Computed values

Within r2SCAN with HSE06 band edges, substitutional Ir on the Ga site in ZnInGaO$_{4}$ (IGZO) in R3m, #160 (remark: spin-orbit coupling matters here, and is left out; less sure for a partly filled d or f shell; a charge may not be stable; an unsure finite-size correction; the carriers may be the host's own; the host's gap may be too narrow) is found to have a (+3/+2) CTL above the VBM of 0.26 eV and a (+3/+2) CTL below the CBM of 2.77 eV. As measured, Si (Fd-3m) has a defect level below the conduction band of 0.07 eV (single crystal, for Re, acceptor, DLTS). Re on a lattice site in Si (elemental silicon) (most stable configuration of each charge state) was studied in DD-r2SCAN, where its (0/-1) CTL above the VBM equals 0.42 eV, its shift per unit pressure of the (0/-1) defect level measured from the valence band edge, E$_{T}$ − E$_{V}$ equals -8 meV/GPa and its pressure dependence of the (0/-1) level depth below E$_{C}$, d(E$_{C}$ − E$_{T}$)/dP equals -9 meV/GPa. Within HISS, substitutional Br on the O site in m-hafnium dioxide (O site type: 3 × Hf at mean 2.08 Å, spin polarization 0 μB at q = +5 and 1 μB at q = +4) (remark: it has rearranged away from the named sites; one charge is never the lowest (negative U); an unsure charge correction; the host itself traps this carrier about as well; this method missed its lab check) is found to have a (+5/+4) CTL above the VBM of 0.78 eV and a (+5/+4) CTL below the CBM of 5.80 eV. The Al interstitial in ZnSe (zinc(II) selenide) was studied in DD-RSH-CAM (remark: a lower state may be missing; the guest may have taken a host atom's site; this method missed its lab check), where its (+2/+1) CTL above the VBM equals 1.75 eV and its (+2/+1) CTL below the CBM equals 1.33 eV.